First-principles data

monoclinic Al5 As6 Ga3 Sb2 (Cm) by PBE+D3 (remark: doubtful: it includes the strain energy of another functional's geometry) => excess enthalpy over a mechanical mixture of Cm Ga$_{3}$Al$_{5}$Sb$_{8}$ and Cm Ga$_{3}$Al$_{5}$As$_{8}$ 15.74 meV per atom